Simulation summary

| compound | symmetry | system | method | median free path (heat carriers) [nm] | median speed (heat carriers) [km/s] | median lifetime (heat carriers) [ps] |
|---|---|---|---|---|---|---|
| Cs2TiGe3O9 | P63/m | at 300 K | r2SCAN | 20 | 2.3 | 8.0 |
| Ga2CrS4 | P-1 | at 300 K | r²SCAN+rVV10 | 37 | 2.5 | 14 |
| hexagonal GaS | P-6m2 | absolute temperature 600 K | r²SCAN+rVV10 | 62 | 2.6 | 20 |
| monoclinic TaFeLaCaO6 | Pc | absolute temperature 600 K | r²SCAN+U | 15 | 2.7 | 4.0 |
| orthorhombic perovskite ScSmO3 | - | absolute temperature 600 K | r2SCAN | 24 | 3.2 | 5.8 |
| orthorhombic MnSr2As2 | Ibam | absolute temperature 600 K | r²SCAN+rVV10 | 12 | 2.2 | 4.8 |
| monoclinic HfF4 | P21/c | absolute temperature 300 K | r2SCAN | 24 | 2.9 | 7.8 |
| tetragonal SnCrMnO6 | P42nm | absolute temperature 600 K | r²SCAN+U | 24 | 4.0 | 5.3 |
| orthorhombic In2BiSbO8 | Cmmm | absolute temperature 600 K | r2SCAN | 25 | 3.1 | 8.0 |
| triclinic CrSeO3F | P-1 | absolute temperature 600 K | r²SCAN+U | 22 | 3.1 | 6.0 |
| monoclinic WZnO4 | C2/c | absolute temperature 300 K | r²SCAN+rVV10 | 28 | 2.4 | 11 |
| rhombohedral SnMnMg2O6 | R3 | absolute temperature 600 K | r²SCAN+U | 33 | 4.2 | 6.7 |
| rhombohedral Ni2CrTi3P6O24 | R3 | absolute temperature 300 K | r²SCAN+U | 37 | 3.9 | 8.1 |
| rhombohedral ZrY2CaO6 | R3 | absolute temperature 600 K | r2SCAN | 38 | 3.5 | 8.2 |
| tetragonal ordered Mg0.25Cd0.25Zn0.5S | I-42m | absolute temperature 300 K | r2SCAN | 210 | 2.5 | 76 |
| T′-Ni3La4O8 | - | absolute temperature 600 K | r²SCAN+U | 5.0 | 2.8 | 2.2 |